DFT results

Nb_Ti in a-Ti38B25N37, mean of the per-site values by PBEsol on r2SCAN geometries (remark: not checked against measurements; a learned potential made the glass; the electronic state varies in some hops; sites were chosen for an easy hop of the host's atom) => activation barrier for a jump into an adjacent vacant Ti site 1.65 eV, vacancy-mechanism activation energy referenced to Ti self-diffusion, ΔE_m − E_b with E_b positive for attraction 0.37 eV